compound & space group & functional & arithmetic mean of the Voigt and Reuss shear moduli [GPa] & E_Hill [GPa] & C11 [GPa] & C12 [GPa] & C13 [GPa] & C33 [GPa] \\
\hline
Sn₆Co₄Y & I4̄2m & MACE-MPA-0 (machine-learned potential) & 46.26 & 120.3 & 182.7 & 47.96 & 67.78 & 170.2 \\
AlGa₂In₃N₆ & R3 & GFN1-xTB (tight binding) & 36.45 & 95.72 & 135.9 & 60.09 & 54.50 & 159.5 \\